DFT results

We ran DFT-r2SCAN on Zr (P6$_{3}$/mmc, #194) (in shear on (0001) along [2-1-10], other stresses relaxed) and found that its separation of the neighboring zirconium atoms pulled apart most when sheared to 0% strain is 3.186 angstrom, its separation of the neighboring zirconium atoms pulled apart most when sheared to 1.4% strain is 3.204 angstrom, its separation of the neighboring zirconium atoms pulled apart most when sheared to 3.5% strain is 3.233 angstrom, its separation of the neighboring zirconium atoms pulled apart most when sheared to 7% strain is 3.284 angstrom, its separation of the neighboring zirconium atoms pulled apart most when sheared to 10.5% strain is 3.343 angstrom and its separation of the neighboring zirconium atoms pulled apart most when sheared to 14% strain is 3.405 angstrom.